Simulation summary

Substitutional nickel on the hafnium site (Ni_Hf) in CdI2-type hafnium ditelluride (site fraction 1/9) was studied in OFR2 (remark: doubtful: it includes the strain energy of another functional's geometry), where its substitution energy E_sub equals 3.15 eV. Within r²SCAN+rVV10, substitutional aluminum on the gallium site (Al_Ga) in GaIn2As2Sb (#164) (site fraction 1/4) (remark: doubtful: it includes the strain energy of another functional's geometry) is found to have a substitution energy E_sub of -0.40 eV. Within PBEsol, substitutional silicon on the germanium site (Si_Ge) (4-fold site) in cerium iridium germanide CeIrGe3 (#107) (site fraction 1/15) is found to have a substitution energy E_sub of -0.29 eV. Substitutional antimony on the nitrogen site (Sb_N) (site 1 of 6) in scandium indium aluminum nitride Sc4InAlN6 (#25) (site fraction 1/24) was studied in PBEsol, where its substitution energy E_sub equals 7.36 eV.